Task: estimate the HSE06 on r2SCAN geometries result for AlP (F-43m) with Cd on 3.12% of the Al sites (7.6×10²⁰ cm⁻³) (periodic array of neutral dopants, at the undoped r2SCAN lattice, no spin-orbit coupling) (remark: not checked against measurements).
Answer: spectral weight of the unfolded band at the Fermi surface 62 %, Cd contribution to the band at the Fermi level 7.1 % and projection of the pristine host band onto the atom the dopant replaces, at the Fermi surface 0.5 %